1. Y5Ru3 (space group I4/mcm), 99Ru Mössbauer effect: DFT-r2SCAN site-averaged isomer shift δIS (rel. to Ru metal) 0.16 mm/s
2. AgNiPtO4 (space group Imma): r²SCAN+U μ_0M_s 0.14 T, Fermi-level spin polarization 100 %
3. Mg7TiH16 (space group Fm-3m): DFT-HSE06 calculated band gap Eg 0.00 eV
4. Rb2UBr5 (space group Pnma): r²SCAN+U rubidium 4p occupation number per atom 6.0, normalized first moment of the occupied Rb 4p projected density of states about the VBM -11.06 eV, uranium 6d occupation number per atom 1.7, uranium 5f occupation number per atom 3.2, normalized first moment of the occupied U 5f projected density of states about the VBM -0.16 eV, bromine 4p occupation number per atom 5.5
5. Sc3ZrSb4 (space group Cmmm), 121Sb Mössbauer spectrum: r²SCAN+rVV10 mean isomer shift δ with respect to InSb 1.42 mm/s
6. K2La2IrO7 (space group R-3c): DFT-r2SCAN average K Bader charge 0.85 e, average La Bader charge 2.14 e, average Ir Bader charge 2.22 e, average O Bader charge -1.17 e
7. BaCr2P2 (space group I4/mmm): DFT-r2SCAN ε2 at 3 eV excluding the intraband (Drude) term 7.9, ε2 at 5 eV excluding the intraband (Drude) term 7.3
8. Mn2ZrO6 (space group C2/m): r²SCAN+U electron effective mass me* along the b direction 0.41 m_0, effective electron mass at 8° to the [10−1] direction 1.2 m_0, effective electron mass at 15° to the [101] direction 16 m_0